Computed values

DFT (PBEsol) predicts that InRhF₆ [R-3, No. 148] has a conduction-band effective mass of 2.32 m₀.

LMBJ gives Sr₂ZrTiN₄ [P4mm, No. 99] (remark: doubtful) a conduction-band effective mass of 0.43 m₀.

TM gives LiSbO2 [P21/m] (remark: doubtful) a conduction-band effective mass of 0.96 m₀.

LMBJ predicts that CaLi₄As₂ [R-3m, No. 166] has a conduction-band effective mass of 0.48 m₀.

rMS-RPBEl predicts that BaPb₂Te₃ [P-3m1, No. 164] (+0.5% biaxial strain in the (0001) plane) has a conduction-band effective mass of 0.20 m₀.

hybrid DFT (HSE06) gives Cu2MnHfS4 [I-42m] (+1% biaxial strain in the (010) plane) a conduction-band effective mass of 0.59 m₀.

DFT (PBEsol) predicts that CsCdInP2 [C2/m] has a conduction-band effective mass of 0.16 m₀.

EV93 gives MgTiO₃ [Cmcm, No. 63] a conduction-band effective mass of 1.27 m₀.

LAK gives BiSbO₄ [I4₁/amd, No. 141] (on the lattice of BiVO4) (remark: doubtful) a conduction-band effective mass of 0.86 m₀.

HSE06+D3 predicts that BPH₅Br [Cmc2₁, No. 36] has a conduction-band effective mass of 1.44 m₀.

HLE17 gives NaCdBr3 [R-3] a conduction-band effective mass of 0.46 m₀.

DFT (PBEsol) predicts that Ba₃Y₄O₉ [R3, No. 146] (+2% biaxial strain in the (10-10) plane) has a conduction-band effective mass of 0.51 m₀.

r2SCAN+rVV10 gives MnC₁₈N₅H₁₆O₄ [P-1, No. 2] (+3% uniaxial strain along [001]) (remark: doubtful) a conduction-band effective mass of 2.80 m₀.

DFT (r2SCAN) gives Ag₆AsPS₆ [R3, No. 146] (at 1.5 GPa) a conduction-band effective mass of 0.47 m₀.

r2SCAN+rVV10 predicts that GeSb₄S₇ [P-3m1, No. 164] (+0.75% biaxial strain in the (0001) plane) has a conduction-band effective mass of 0.23 m₀.

DFT (PBEsol) gives chalcopyrite CuGaTe₂ (-0.5% uniaxial strain along [110]) a conduction-band effective mass of 0.04 m₀.

EV93 predicts that LaGaH₄F₂ [I4/mmm, No. 139] has a conduction-band effective mass of 1.13 m₀.

DFT (LDA) gives C₄H₆N₄O₃S₂ [P-1, No. 2] (-1% biaxial strain in the (100) plane) (remark: doubtful) a conduction-band effective mass of 3.35 m₀.

hybrid DFT (HSE06) gives alpha-Zn₂V₂O₇ (remark: doubtful) a conduction-band effective mass of 2.60 m₀.

HSE06+D3 gives C₉H₁₁ClN₂O [P-1, No. 2] (at 1 GPa) (remark: doubtful) a conduction-band effective mass of 4.63 m₀.

DFT (PBEsol) gives Sb4Ta2O11 [P-1] (remark: doubtful) a conduction-band effective mass of 1.09 m₀.

r2SCAN+D4 predicts that In4Te2SeS [R3m] has a conduction-band effective mass of 0.12 m₀.

DFT (PBEsol) predicts that ZnGa₂SnO₆ [R3, No. 146] (+3% uniaxial strain along [11-20], other dimensions held) has a conduction-band effective mass of 0.18 m₀.

PBEsol+D3(BJ) predicts that C₁₄H₁₄Cl₂ZnN₂O [P-1, No. 2] (remark: doubtful) has a conduction-band effective mass of 5.66 m₀.

hybrid DFT (HSE06) predicts that RaPdCl₆ [R-3m, No. 166] (remark: doubtful) has a conduction-band effective mass of 0.56 m₀.

hybrid DFT (HSE06) gives Ag2SnPbTe4 [Fmm2] a conduction-band effective mass of 0.70 m₀.

LAK predicts that Ba4AsTe2I [I4/mmm] has a conduction-band effective mass of 0.39 m₀.

WC predicts that KCdPS₄ [I-4, No. 82] has a conduction-band effective mass of 0.60 m₀.

r2SCAN+D3(BJ) predicts that C₁₄H₁₈Ag₂Cl₄N₂ [C2/m, No. 12] (+3% biaxial strain in the (001) plane) (remark: doubtful) has a conduction-band effective mass of 1.22 m₀.

rVV10 gives C₅H₈S₃ [C2/c, No. 15] a conduction-band effective mass of 2.55 m₀.

rSCAN gives CsRbTeSe [P3m1, No. 156] a conduction-band effective mass of 0.34 m₀.

LMBJ predicts that Mg₂CdSnO₄ [Imm2, No. 44] has a conduction-band effective mass of 0.75 m₀.